When TlAgZrTe3 in P21/m is calculated with r2SCAN+rVV10, the volume per atom is 29.8 A^3/atom.
When Ga9Cu2Mg3 in Immm is calculated with r²SCAN, the volume per atom is 16.8 A^3/atom.
We ran r2SCAN+rVV10 on C16H10F2N2 in P21/c and found that its E_above_hull is 303 meV/atom, its cohesive energy Ec is 5.37 eV atom⁻¹ and its density ρ is 1.59 g/cc.
We ran r²SCAN on ZnScSi in P63/mmc and found that its plasma frequency ωp is 4.60 eV, its Fermi velocity vF (rms) is 6.00 ×10⁵ m/s, its ρ0 × λ is 14.2 ×10⁻¹⁶ Ω m², its lowest plasma frequency ωp is 4.08 eV, its largest principal plasma frequency is 5.50 eV and its ρ × λ (best axis) is 10.2 ×10⁻¹⁶ Ω m².